{"compound": "bare copper(111)", "system": "reaction HfI4 → HfI3* + I* at a full inhibitor layer of butylphosphonic acid (bound by BuPO3H2 → PC4H10O3* + ½ H2; 5.4 per nm²), surface cell area 1.48 nm²", "method": "optB88-vdW//r2SCAN+rVV10", "remark": "not checked against measurements; a higher saddle may lie on the way; a surface atom is drawn up, over an unknown barrier; an inhibitor lifts off the surface, over an unknown barrier; an unconfirmed saddle; includes a rearrangement of the surface; the inhibitors move aside, over an unknown barrier", "ETS relative to the separated reactants [eV]": -0.37, "activation energy from the adsorbed state [eV]": 0.14, "transition-state destabilization by the inhibitor (positive if raised), inhibited minus uninhibited surface at their respective best sites [eV]": 1.59}
{"compound": "clean TiN (100) facet", "system": "reaction [C3H7O]* + MoO2Cl2 → Cl* + [C3H7O]MoO2Cl at a full inhibitor layer of isopropanol (bound by iPrOH → C3H7O* + ½ H2; 5.0 per nm²), less one molecule per cell,, surface cell area 1.78 nm²", "method": "rev-vdW-DF2//r2SCAN+rVV10", "remark": "not checked against measurements", "ETS relative to the separated reactants [eV]": -0.75, "activation energy from the adsorbed state [eV]": 0.47, "reaction energy to the fully separated products, referenced to the separated reactants [eV]": -0.18}
{"compound": "bare ruthenium(0001)", "system": "reaction Ru(tmm)(CO)3 → Ru(tmm)(CO)2* + CO* (Ru(tmm)(CO)3 = tricarbonyl(trimethylenemethane)ruthenium) at a full inhibitor layer of (dimethylamino)dimethyl(octyl)silane (bound by SiMe2(nOct)(NMe2) → SiC12H28N* + ½ H2; 1.9 per nm²), surface cell area 1.57 nm²", "method": "r2SCAN+rVV10", "remark": "not checked against measurements; the top may be a constrained point on the way into the layer", "ETS relative to the separated reactants [eV]": -0.33, "transition-state destabilization by the inhibitor (positive if raised), inhibited minus uninhibited surface at their respective best sites [eV]": 3.61}
{"compound": "SiO2 (amorphous, dried, strained exposed Si, 1.4 free OH/nm²)", "system": "reaction Ru(EtCp)2 → RuC14H17* + H* (Ru(EtCp)2 = bis(ethylcyclopentadienyl)ruthenium) at a full inhibitor layer of (dimethylamino)trimethylsilane (bound by SiMe3(NMe2) → SiC3H9* + C2H6N*; 0.7 per nm²), surface cell area 1.45 nm²", "method": "rev-vdW-DF2//r2SCAN+rVV10", "remark": "not checked against measurements; an unconfirmed saddle; one patch of a glass that a learned potential made; the slab has a lower form", "ETS relative to the separated reactants [eV]": 1.01, "activation energy from the adsorbed state [eV]": 1.98}